formula & symmetry & case & functional & remark & VBM depth below vacuum [eV] \\
\hline
Ag$_{3}$AsS$_{4}$(100) surface & I$\bar{4}$2m & 5.6-Å-thick slab & optPBE-vdW & - & 6.06 \\
Y$_{2}$PtSi(010) surface & Amm2 & 4.0-Å-thick slab & HSE12+SOC & doubtful: this k-mesh is coarse for a metal & 2.22 \\